Calculated properties

Ru (0001), bare, tetrakis(tert-butoxo)hafnium adsorbed on a full inhibitor layer of acetylacetone (enol) (bound by Hacac → C5H7O2* + ½ H2; 2.5 per nm²), less one molecule per cell,, surface cell area 1.57 nm², p = 10 Pa by transition-state theory on optB88-vdW//r2SCAN+rVV10 (remark: not checked against measurements; with estimated vibrations) -> lg θ$_{eq}$ for molecular adsorption at 250 °C, with no reactions considered -3.2
bare Mo(110), reaction Mo(CO)6 → Mo(CO)5* + CO*, 1.12 nm² cell by RPBE//r2SCAN+rVV10 (remark: not checked against measurements) -> reaction energy from the separated reactants to the adsorbed products, with the surface annealed -2.85 eV
In-substituted GaN(0001) (one In at the closest equivalent top-layer position with no bond to the reaction site, surface otherwise H-covered), reaction CH3* + H* → CH4(g) (recombinative desorption) at two neighbouring top atoms (Ga-CH3 and Ga-H), H-covered to 0.75 monolayer, 1.05 nm² periodic surface cell by r2SCAN+rVV10 (remark: not checked against measurements) -> ΔE to the non-interacting products (reaction energy) 2.09 eV, reaction energy with products still adsorbed 2.04 eV, energy of desorption of the gaseous product 0.06 eV
polar orthorhombic (Pca21) HfO2 with Ce on 12.5% of the cation sites, stress-free, one quasi-random Hf28Ce4O64 cell, single domain, axis 1 the long one and 3 along the polarization as counted from fluorite by HSE06 hybrid DFT (remark: not checked against measurements) -> elastic tensor component C$_{44}$ 92 GPa, elastic tensor component C$_{55}$ 79 GPa, elastic tensor component C$_{66}$ 119 GPa